defect complex V_O + 2 H near the heterointerface of a monoclinic HfO2(001) film on amorphous SiO2, 0.5 Å into the monoclinic HfO2 from interface 2
functional: HISS
remark: one site in one model; shallow levels aren't counted; the passivant doesn't stay bonded at the defect; a nearby site is lower; a lower state of another sort isn't counted; includes a wider rearrangement of the stack
favored charge state at EF = EV of monoclinic HfO2: 4 e
defect charge state favoured when the Fermi level sits at the conduction-band minimum of m-HfO2: 0.00 e